ordered Sn0.5Si0.5(100) [I-4m2], 16.1 Å thick film | RPBE (remark: doubtful: it includes the strain energy of another functional's geometry) | surface energy γ: 0.49 J m-2